DFT results

## trigonal TaTi2C2Si in P-3m1, neutral N interstitial (N_i), 48-atom cell
r2SCAN+SOC results
density of states N(E) averaged over approximately EF ± 0.4 eV: 0.266 states/eV per atom

## monoclinic Zr8C3N2 in C2/m, O incorporated on the C sublattice (O_C) (site 2 of 2), 1 in 6
HSE12s results
density of states N(E) averaged over approximately EF ± 0.4 eV: 0.374 states/eV per atom

## Sn3Ge4Si5 in Cm, In substituting for Sn (next to 2 Ge, 1 Si and 1 Sn), 1 in 6
r2SCAN meta-GGA results
density of states N(E) averaged over approximately EF ± 0.4 eV: 0.101 states/eV per atom

## Ni8AgCu4Sn3 in Pmmm, Ga substituting for Ni (next to 2 Ag, 4 Cu, 4 Ni and 2 Sn), 1 in 16
AM05 results
density of states N(E) averaged over approximately EF ± 0.4 eV: 0.501 states/eV per atom

## orthorhombic ordered Sn0.6Si0.4 in Imma, neutral vacant Si site (Va_Si) (site 1 of 2), 30-atom cell
HSE06 hybrid DFT results
remark: doubtful: a label or description may not fit the structure that was computed
density of states N(E) averaged over approximately EF ± 0.4 eV: 0.167 states/eV per atom

## tetragonal SrMg4Ge3 in P4/mmm, neutral vacant Mg site (Va_Mg), 32-atom cell
r2SCAN meta-GGA results
density of states N(E) averaged over approximately EF ± 0.4 eV: 0.202 states/eV per atom

## tetragonal ordered ZrCuSiAs0.5P0.5 in P4mm, neutral vacant As site (Va_As), 32-atom cell
r2SCAN meta-GGA results
density of states N(E) averaged over approximately EF ± 0.4 eV: 0.222 states/eV per atom

## tetragonal ordered Hf0.25Zr0.25Ti0.5PdCuAl in I-42m
SCAN+rVV10 results
density of states N(E) averaged over approximately EF ± 0.4 eV: 0.412 states/eV per atom

## HfZrV4 in F-43m, W substituting for Hf, 1 in 4
WC results
density of states N(E) averaged over approximately EF ± 0.4 eV: 1.734 states/eV per atom

## monoclinic Ba2Cu4Zn5 in C2/m
DFT-LDA results
density of states N(E) averaged over approximately EF ± 0.4 eV: 0.455 states/eV per atom

## hexagonal dinickel germanide in P63/mmc, Co incorporated on the Ni sublattice (Co_Ni) (14-fold site), 1 in 24
r2SCAN+rVV10 results
density of states N(E) averaged over approximately EF ± 0.4 eV: 0.561 states/eV per atom

## triclinic MoFe2Co2 in P-1
SOGGA results
density of states N(E) averaged over approximately EF ± 0.4 eV: 1.150 states/eV per atom
spin polarization near EF: -42.59 %
maximum site-projected spin moment: 2.398 μ_B

## K2TiRuO6 in Fm-3m, neutral Ru-on-Ti antisite, 40-atom cell
HSE06 hybrid DFT results
density of states N(E) averaged over approximately EF ± 0.4 eV: 0.291 states/eV per atom

## hexagonal Hf3Pd3BiSb2 in P-62m
HSE06 hybrid DFT results
density of states N(E) averaged over approximately EF ± 0.4 eV: 0.498 states/eV per atom

## rhombohedral Hf2CoNiSi2 in R3m, Ge incorporated on the Si sublattice (Ge_Si) (next to 3 Co and 1 Ni), 1 in 8
r2SCAN meta-GGA results
density of states N(E) averaged over approximately EF ± 0.4 eV: 0.746 states/eV per atom
spin polarization near EF: -33.82 %
net μ_spin per cell: 3.605 μ_B
maximum site-projected spin moment: 0.764 μ_B

## Hf3TaS2Se6 in P2/m, neutral Hf vacancy (next to 4 S and 2 Se), 36-atom cell
DFT-LDA results
remark: doubtful: the cell, or its vacuum, may be too small for this result
density of states N(E) averaged over approximately EF ± 0.4 eV: 0.207 states/eV per atom

## tetragonal GaAlNP in P-4m2, Sn incorporated on the Al sublattice (Sn_Al), 1 in 8
r2SCAN meta-GGA results
density of states N(E) averaged over approximately EF ± 0.4 eV: 0.064 states/eV per atom

## trigonal Ca9In3N2 in P-3m1, neutral vacant In site (Va_In) (site 2 of 2), 28-atom cell
DFT (PBEsol) results
remark: doubtful: the average over energy may be far from the value at the Fermi level itself, and can even change the other way
density of states N(E) averaged over approximately EF ± 0.4 eV: 0.682 states/eV per atom

## monoclinic zirconium(IV) telluride in C2/m, Bi incorporated on the Te sublattice (Bi_Te), 1 in 24
r2SCAN+SOC results
density of states N(E) averaged over approximately EF ± 0.4 eV: 0.295 states/eV per atom

## SrCo3Ge2 in P6/mmm
r2SCAN+SOC results
density of states N(E) averaged over approximately EF ± 0.4 eV: 0.751 states/eV per atom

## cubic Fe5Al3 in Im-3m
r2SCAN meta-GGA results
density of states N(E) averaged over approximately EF ± 0.4 eV: 0.775 states/eV per atom
spin polarization near EF: -53.75 %
maximum site-projected spin moment: 2.766 μ_B

## triclinic Ag2Te2S in P-1, Bi incorporated on the Te sublattice (Bi_Te) (next to 3 Ag and 1 Te), 1 in 12
DFT (PBEsol) results
density of states N(E) averaged over approximately EF ± 0.4 eV: 0.378 states/eV per atom

## Ca6Pt5Au in Immm, neutral Ca vacancy (next to 2 Au, 6 Ca and 6 Pt), 24-atom cell
BEEF-vdW results
density of states N(E) averaged over approximately EF ± 0.4 eV: 0.312 states/eV per atom

## Rh4SiP in R-3m, S substituting for P, 1 in 4
r2SCAN meta-GGA results
density of states N(E) averaged over approximately EF ± 0.4 eV: 0.456 states/eV per atom

## Ta5Mo3 in P4/mmm, neutral Mo vacancy (site 1 of 2), 32-atom cell
rMS-RPBEl results
density of states N(E) averaged over approximately EF ± 0.4 eV: 0.855 states/eV per atom

## Pd2Ag5 in P-1
HSE06 hybrid DFT results
density of states N(E) averaged over approximately EF ± 0.4 eV: 0.218 states/eV per atom

## triclinic Sc5TeSe5 in P-1, Cl incorporated on the Se sublattice (Cl_Se) (site 3 of 3), 1 in 15
DFT (PBEsol) results
density of states N(E) averaged over approximately EF ± 0.4 eV: 0.497 states/eV per atom

## tetragonal BaZnIn3 in I4mm
r2SCAN meta-GGA results
density of states N(E) averaged over approximately EF ± 0.4 eV: 0.348 states/eV per atom

## Heusler NbNi2Ga
TM results
density of states N(E) averaged over approximately EF ± 0.4 eV: 0.655 states/eV per atom

## tetragonal Sc4TiN5 in I4/mmm, neutral vacant Sc site (Va_Sc) (site 2 of 2), 50-atom cell
DFT (PBEsol) results
density of states N(E) averaged over approximately EF ± 0.4 eV: 0.097 states/eV per atom

## orthorhombic CaTi2O4 in Cmcm, P incorporated on the Ti sublattice (P_Ti), 25% P
HSE06 hybrid DFT results
density of states N(E) averaged over approximately EF ± 0.4 eV: 0.089 states/eV per atom

## HfTi3C2 in P-3m1, neutral Ti vacancy, 36-atom cell
r2SCAN+SOC results
density of states N(E) averaged over approximately EF ± 0.4 eV: 0.723 states/eV per atom